First-principles data

formula	symmetry	system	theory	remark	energy relative to the P-31m order with 67% unlike pairs [meV/atom]
TiSn2O6	P-31m	P-31m order with 33% unlike pairs	PBEsol+U	doubtful: it includes the strain energy of another functional's geometry	-40.70